We ran r²SCAN+U on rhombohedral K2MnU3O12 (R-3m) and found that its formation energy per atom is -2.77 eV atom⁻¹.
When tetragonal Mg6NiCrO8 (P4/mmm) is calculated with r²SCAN+U, the maximum sphere-projected spin moment is 3.11 Bohr magnetons.
When Heusler Ni2NbGa (Fm-3m) is calculated with r2SCAN, the real part of the dielectric constant at a wavelength of 633 nm is 13 and the imaginary permittivity ε″ at 633 nm is 19.
When FrRbNaSb (P-3m1) is calculated with r²SCAN with spin–orbit coupling, the valence-band spin splitting is 0.00 meV, the valence-band linear Rashba/Dresselhaus spin-splitting coefficient is 0.00 eV Å, the spin-splitting energy ΔE (CB) is 0.00 meV and the spin-splitting parameter α of the conduction band is 0.00 eV Å.